Calculated properties

Formula, Symmetry, Method, Formation energy from the elements [eV atom⁻¹]
Ba3YN3, Cm, DFT-r2SCAN, -0.9
Ru3Ge, P21, DFT-r2SCAN, -0.1
barium indium niobium nitride BaInNb2N5, "P21, No. 4", DFT-r2SCAN, -0.9
iron gallium iridium oxide Fe2GaIrO6, "Ibca, No. 73", r2SCAN+U, -1.6